According to rev-vdW-DF2, aniline on the bare ZrN(100) surface (coverage 0.73 per nm², intact) has a d_min(N_ads-Zr_surf) of 2.51 Å.